HSE06 predicts that a substitutional lanthanum impurity at the strontium site (La_Sr) (7-fold site) in Sr-Cu compound SrCu [Pnma, no. 62] (1 in 16) has a ΔE_sub of -0.02 eV. GAM gives a substitutional oxygen impurity at the nitrogen site (O_N) (site 1 of 2) in scandium zirconium nitride ScZr₅N₆ [C2/m, no. 12] (1 in 18) a ΔE_sub of -1.94 eV. r²SCAN predicts that a substitutional aluminum impurity at the silicon site (Al_Si) (site 3 of 3) in lanthanum manganese iridium silicide La₂MnIr₃Si₄ [C222, no. 21] (1 in 12) (remark: doubtful: it includes the strain energy of another functional's geometry) has a ΔE_sub of 0.68 eV. r²SCAN gives a substitutional molybdenum impurity at the niobium site (Mo_Nb) in Ti-Ta-Nb compound TiTa₆Nb₂ [P3̄m1, no. 164] (1 in 8) a ΔE_sub of -0.31 eV. mBEEF predicts that W substituting for Mo in TaMoFe4 [F-43m] (1 in 4) (remark: doubtful: it includes the strain energy of another functional's geometry) has a ΔE_sub of 0.09 eV. LDA predicts that a substitutional cobalt impurity at the nickel site (Co_Ni) in yttrium nickel aluminum silicide Y₂NiAl₄Si₂ [C2/m, no. 12] (1 in 4) (remark: doubtful: it includes the strain energy of another functional's geometry) has a ΔE_sub of -0.26 eV. r²SCAN+rVV10 gives a substitutional indium impurity at the germanium site (In_Ge) (site 2 of 2) in manganese iron germanide MnFe₂Ge₃ [Cmmm, no. 65] (1 in 18) (remark: doubtful: it includes the strain energy of another functional's geometry) a ΔE_sub of 0.40 eV. mBEEF predicts that a substitutional copper impurity at the nickel site (Cu_Ni) in Yb-Ni-Cd compound YbNi₄Cd [F4̄3m, no. 216] (1 in 16) (remark: doubtful: it includes the strain energy of another functional's geometry) has a ΔE_sub of -0.11 eV. optB88-vdW predicts that a substitutional indium impurity at the tin site (In_Sn) in Au-Cu-Sn compound AuCu₅Sn₆ [R3̄, no. 148] (1 in 12) (remark: doubtful: it includes the strain energy of another functional's geometry) has a ΔE_sub of -0.23 eV. PBEsol gives a substitutional gallium impurity at the zinc site (Ga_Zn) in Mg-Zn-Al compound Mg₆ZnAl [C2/m, no. 12] (1 in 4) a ΔE_sub of -0.21 eV. r²SCAN+D3(BJ) gives a substitutional silicon impurity at the gallium site (Si_Ga) in InGa₂As₂Sb [I4̄m2, no. 119] (1 in 10) (remark: doubtful) a ΔE_sub of 1.16 eV. rVV10 predicts that Ge substituting for As (site 1 of 2) in Ga5As3Se3 [Pmm2] (1 in 12) has a ΔE_sub of 0.94 eV. MACE-MPA-0 (machine-learned potential) gives a substitutional tin impurity at the indium site (Sn_In) in TlSe-type In₀.₅Ga₀.₅Te (1 in 8) (remark: doubtful: the cell's symmetry or starting geometry may have kept it from a lower structure) a ΔE_sub of 0.32 eV. SevenNet-l3i5 (machine-learned potential) gives a substitutional bismuth impurity at the tellurium site (Bi_Te) (site 3 of 5) in TlGe₃SbTe₅ [Cm, no. 8] (1 in 15) a ΔE_sub of 0.82 eV. HSE06 gives a substitutional germanium impurity at the arsenic site (Ge_As) (next to 1 As and 3 Re) in rhenium arsenide Re₃As₇ [Im3̄m, no. 229] (1 in 28) (remark: doubtful: it includes the strain energy of another functional's geometry) a ΔE_sub of -0.76 eV. r²SCAN predicts that a substitutional lead impurity at the antimony site (Pb_Sb) in Hf₄SbAs₂P [P6̄m2, no. 187] (1 in 4) (remark: doubtful) has a ΔE_sub of 1.27 eV. rVV10 gives a substitutional ruthenium impurity at the antimony site (Ru_Sb) (3-fold site) in Sb₂AsS₂ [C2/m, no. 12] (1 in 12) a ΔE_sub of 1.69 eV. PET-OMat-S (machine-learned potential) gives Bi substituting for P in YCo2P2 [P-3m1] (1 in 12) a ΔE_sub of 3.12 eV. PBEsol gives a substitutional cadmium impurity at the indium site (Cd_In) (site 2 of 3) in Mg-La-Zn-In compound MgLa₂Zn₃In₄ [C222, no. 21] (1 in 12) a ΔE_sub of 0.21 eV. r²SCAN+SOC predicts that a substitutional tin impurity at the aluminum site (Sn_Al) in Sr-Sc-Pd-Al compound SrScPd₂Al [I4̄m2, no. 119] (1 in 5) (remark: doubtful: it includes the strain energy of another functional's geometry) has a ΔE_sub of -0.14 eV. AM05 gives Pd substituting for Ti in NiAs-type TiSe [P63/mmc] (1 in 18) (remark: doubtful: it includes the strain energy of another functional's geometry) a ΔE_sub of 2.21 eV. MACE-MPA-0 (machine-learned potential) predicts that Mn substituting for Ni in SrNiCuZn [R3m] (1 in 8) has a ΔE_sub of 1.07 eV. PBEsol gives a substitutional chromium impurity at the molybdenum site (Cr_Mo) in tantalum molybdenum nitride TaMoN [P4/nmm, no. 129] (1 in 8) a ΔE_sub of 0.10 eV. PBEsol gives a substitutional gallium impurity at the cobalt site (Ga_Co) in cobalt aluminum silicide Co₂AlSi₂ [P3̄m1, no. 164] (1 in 12) a ΔE_sub of 2.52 eV. PET-OMAD-S (machine-learned potential) gives As substituting for Ge (site 3 of 10) in Sn2Ge5 [Cm] (1 in 30) a ΔE_sub of 0.05 eV. SG4 gives a substitutional aluminum impurity at the magnesium site (Al_Mg) in magnesium nickel phosphide MgNiP [P4/nmm, no. 129] (1 in 16) a ΔE_sub of 0.46 eV. SevenNet-l3i5 (machine-learned potential) predicts that a substitutional calcium impurity at the zirconium site (Ca_Zr) in Ruddlesden-Popper Ba₂ZrO₄ (1 in 5) has a ΔE_sub of 5.71 eV. r²SCAN predicts that a substitutional molybdenum impurity at the vanadium site (Mo_V) in high-pressure δ-vanadium pentoxide (1 in 12) has a ΔE_sub of 0.98 eV. LDA gives Pt substituting for Ga in β-GaSe [P63/mmc] (1 in 16) (remark: doubtful: it includes the strain energy of another functional's geometry) a ΔE_sub of 2.21 eV. r²SCAN-L predicts that a substitutional aluminum impurity at the magnesium site (Al_Mg) in Mg-Ga compound MgGa₂ [I4/mmm, no. 139] (1 in 9) (remark: doubtful: it includes the strain energy of another functional's geometry) has a ΔE_sub of 0.39 eV. r²SCAN+D3(BJ)-ATM gives a substitutional arsenic impurity at the tellurium site (As_Te) (site 2 of 4) in InGa₇Te₄S₄ [P3m1, no. 156] (1 in 12) a ΔE_sub of 0.90 eV. optB86b-vdW predicts that a substitutional antimony impurity at the cadmium site (Sb_Cd) in Cu₂CdSiS₄ [Pmn2₁, no. 31] (1 in 4) (remark: doubtful: it includes the strain energy of another functional's geometry) has a ΔE_sub of 2.22 eV.